DD-r²SCANH predicts that a substitutional palladium impurity at the zinc site (Pd_Zn) in ilmenite-type TiZnO₃ (1 in 8) has a computed maximum bandgap in the neighbourhood of the Fermi energy of 3.607 eV, a computed gap between the highest occupied and lowest unoccupied levels of 3.607 eV, a total magnetic moment per cell of 2 μ_B and a largest local magnetic moment (spin contribution) of 1.423 μ_B. In the lab, undoped TiZnO3 (R-3) shows a band gap of 3.1 eV.